DFT results

Task: estimate the r²SCAN result for BaPt(BO₃)₂ (R3̄).
Answer: max. phonon frequency 1337 cm^-1, highest longitudinal-optic mode frequency at the Brillouin zone centre 1335 cm^-1, average phonon frequency ⟨ω⟩ 516 cm^-1, Debye temp. (from avg. phonon frequency) 991 K, largest frequency gap in the phonon band structure 228 cm^-1 and phonon zero-point energy E_ZP 96.1 meV per atom

Task: estimate the r²SCAN result for K₂CdAu₄S₄ (Ibam).
Answer: F_vib(50 K) 25 meV per atom, F_vib(100 K) 18 meV per atom, F_vib(200 K) -11 meV per atom, F_vib(298 K) -50 meV per atom, F_vib(600 K) -213 meV per atom and F_vib(1000 K) -489 meV per atom